Calculated properties

thermal ALD of TiSi2 on Si-terminated C54-TiSi2(111) from Ti(CH3)2Cp2, then SiH3Cl, doses: 10 Pa for 2 s then 100 Pa for 10 s, with 5 s purges by a mean-field microkinetic model on optB88-vdW//rev-vdW-DF2 (worse than guessing on published processes) (remark: this model missed its lab check; the model has no sink for the precursor's carbon, so any that stays limits growth; saturation is unsure, as dense layers rebuild the surface; no growth of TiSi2, with solid SiC favoured; that may be false, as this functional puts deposition too far uphill) -> net areal density of Si atoms added per cycle at 100 °C 0.00 atoms/nm², net areal density of Ti atoms added per cycle at 100 °C 0.00 atoms/nm², net areal density of Si atoms added per cycle at 200 °C 0.00 atoms/nm², net areal density of Ti atoms added per cycle at 200 °C 0.00 atoms/nm², net areal density of Si atoms added per cycle at 300 °C 0.00 atoms/nm², net areal density of Ti atoms added per cycle at 300 °C 0.00 atoms/nm²
added Al atom in a-WO$_{3}$, electron chemical potential at midgap by r2SCAN+rVV10 on r2SCAN geometries (remark: not checked against measurements; a learned potential made the glass) -> charge state with the lowest formation energy 3 e
elementary step Ti(CH$_{3}$)(NH$_{2}$)Cl$_{3}$* → Ti(NH$_{2}$)Cl$_{3}$* + CH$_{3}$* on TiN(100) with mixed N/Ti termination by r2SCAN+rVV10//rev-vdW-DF2 (remark: the same calculation in rev-vdW-DF2 missed its lab check) -> E$_{a}$ from the adsorbed reactant 1.14 eV
Co(MeCp)2 adsorbed on bare Cu(111), adsorbed as the whole molecule, 1.14 per square nanometre by r2SCAN+rVV10 -> sum of the net atomic Bader charges over the adsorbate 0.45 e, Δφ upon adsorption -2.55 eV, absolute net spin population of the adsorbate from Hirshfeld analysis 0.33 Bohr magnetons
aqueous half-reaction [MoO3(OH)]⁻ + H2O + H⁺ + e⁻ ⇌ [MoO(OH)4]⁻ by PBE0-D3(BJ)/SMD//B3LYP-D4 with no outer waters (remark: the same calculation in ωB97M-V/SMD missed its lab check; the method's mean absolute error on like measurements is 0.38 V) -> standard potential E° vs. SHE -0.24 V
polar orthorhombic (Pca21) ZrO2 with Mo on 12.5% of the cation sites and compensating vacancies on 6.25% of the cation sites, stress-free, one quasi-random Zr26Mo4O64 cell, lowest unconstrained path found for polarization reversal in 32 formula units by LDA (remark: not checked against measurements) -> switching barrier E$_{b}$ 23.6 meV per formula unit
OH-terminated a-WO$_{3}$ (4.1 OH/nm²) as a model for tungsten native oxide, (cyclopentadienyl)trimethoxohafnium adsorbed, supercell area 1.46 nm², p$_{gas}$ = 10 Pa by transition-state theory on HSE06-D3(BJ)//r2SCAN+rVV10 (remark: not checked against measurements; a structure isn't fully relaxed; one patch of a glass that a learned potential made; the adsorbed molecule has a nearly broken bond) -> log10(θ) at adsorption-desorption equilibrium for the intact molecule, 250 °C, reactions ignored -4.0
4-layer MoSe$_{2}$ with AbA BcB AbA BaB stacking, sites labeled bottom to top, uppercase for anions and lowercase for cations by rev-vdW-DF2 (remark: not checked against measurements) -> valence band maximum with respect to the top-surface vacuum level -5.213 eV, conduction band minimum relative to the top vacuum level -4.282 eV
Al6Re (Cmcm), Re on Al's site, the 8g Al site by LAK + defect scattering theory (remark: not checked against measurements; only the initial slope, as a whole at.% may add far less) -> direction-averaged residual resistivity per atomic percent in the dilute limit 105 μΩ cm per at.%
adsorbate-free Mo(110), Si atom (in C5H15N2Si; bonded to 2 N and C, and to 2 Mo of the surface) of reacted SiMe2(NMe2)2 (split into C5H15N2Si (on Mo) and CH3 (on Mo)), areal coverage of 0.89 per square nanometer by r2SCAN+rVV10 (remark: other products may be lower) -> shortest Si–N bond 1.74 angstrom, largest bond length d(Si–N) 1.86 angstrom, silicon–carbon bond length 1.90 angstrom, d$_{min}$(Si_ads–Mo_surf) 2.65 angstrom, largest Si(adsorbate)–Mo(surface) bond distance 2.73 angstrom, Δz above the uppermost heavy atom of the adsorbate-free surface 2.5 angstrom
fluorinated monoclinic HfO2(-111), with 18.3 F per nm², band of the Hf-F stretch of F bonded to Hf (6 modes per cell), in-plane cell area of 1.3 nm² by r2SCAN+rVV10 (remark: not checked against measurements) -> integrated IR absorption intensity per cell, polarised along the surface normal 230 km/mol
the gas-phase dissociation Si(nBu)Cl2⁺ → Si(nBu)Cl⁺ + Cl by ωB97M-V//ωB97X-D3(BJ) (remark: not checked against measurements) -> fragmentation energy at 0 K 4.61 eV